First-principles data

## Al3Mo4Sc2B6 (R-3m, no. 166)
DFT (PBE) results
E_form: -0.6 eV per atom

## Co2Ca2O5 (Pnma, no. 62)
r2SCAN+U results
E_form: -2.1 eV per atom

## B4O5S (C2, no. 5)
DFT (PBE) results
density: 0.84 g/cm³
formation energy with respect to competing phases: -16 meV atom⁻¹
E_coh: 6.43 eV per atom

## GaCoPd2 (I4/mmm, no. 139)
r2SCAN meta-GGA results
volume per atom: 14 Å³ per atom